Q: What does PBEsol give for orthorhombic Sn3S2Se [Immm] (remark: without LO-TO splitting)?
A: The highest zone-center phonon frequency is 195 cm⁻¹.